Simulation summary

1. alpha-quartz SiO2 (space group P3221), B on Si's site next to a vacancy of O, charge 0, spin 1/2, about C1 symmetry, nucleus: B with 3 O at 1.36 to 1.37 Å, part of the defect, 3.6 Å from the atom with the most spin: HSE (remark: in a test radical the isotropic part was over 25% off the all-electron value) isotropic ¹¹B hyperfine coupling constant -0.70 MHz, axial part b of the boron-11 hyperfine tensor (where A∥ = a + 2b) 0.86 MHz
2. h-BN (space group P63/mmc), vacancy of B next to interstitial H, at the measured lattice, charge 0, spin 1, about C2v symmetry, nucleus: B with 3 N at 1.40 to 1.45 Å, 1.4 Å from the atom with the most spin, mean of 2 alike, the higher in isotropic coupling's size of 2 such: r2SCAN on HSE06 geometries (remark: in a test radical the isotropic part was over 25% off the all-electron value) isotropic ¹¹B hyperfine coupling constant -10.4 MHz, axial part b of the boron-11 hyperfine tensor (where A∥ = a + 2b) 3.38 MHz
3. 4H-silicon carbide (space group P63mc), B-B pair (B_Si–B_C), 4H polytype, charge -1, spin 1/2, on the hexagonal site of Si and the quasi-cubic site of C, about Cs symmetry, nucleus: B with 3 C at 1.69 to 1.70 Å, part of the defect, 2.05 Å from the atom with the most spin: HSE (remark: in a test radical the isotropic part was over 25% off the all-electron value) isotropic ¹¹B hyperfine coupling constant 11.2 MHz, axial part b of the boron-11 hyperfine tensor (where A∥ = a + 2b) 17.4 MHz
4. gallium nitride (GaN), vacancy-B pair (V_Ga–B_Ga), charge -2, spin 1/2, about C1 symmetry, nucleus: B with 4 N at 1.60 to 1.66 Å, part of the defect, 1.6 Å from the atom with the most spin: PBEsol on HSE06 geometries isotropic ¹¹B hyperfine coupling constant -14.5 MHz, axial part b of the boron-11 hyperfine tensor (where A∥ = a + 2b) 2.00 MHz, boron-11 quadrupole coupling constant (QCC) -0.39 MHz, site spin magnetisation (Voronoi-cell integration) -0.005 electrons
5. silicon (Si), B-Au pair (B_Si–Au_Si), charge +1, spin 1/2, about C3v symmetry, nucleus: B with 3 Si at 2.06 Å and 1 Au at 2.23 Å, part of the defect and with the most spin: HSE (remark: sensitive to the k-mesh; in a test radical the isotropic part was over 25% off the all-electron value) isotropic ¹¹B hyperfine coupling constant 24.0 MHz, axial part b of the boron-11 hyperfine tensor (where A∥ = a + 2b) 17.5 MHz
6. β-silicon nitride, C-B pair (C_Si–B_Si), charge 0, spin 1/2, about C1 symmetry, nucleus: B with 4 N at 1.56 to 1.80 Å, part of the defect, 4.08 Å from the atom with the most spin: PBEsol on HSE06 geometries isotropic ¹¹B hyperfine coupling constant -0.13 MHz, axial part b of the boron-11 hyperfine tensor (where A∥ = a + 2b) 0.26 MHz, boron-11 quadrupole coupling constant (QCC) 1.47 MHz, site spin magnetisation (Voronoi-cell integration) 0.000 electrons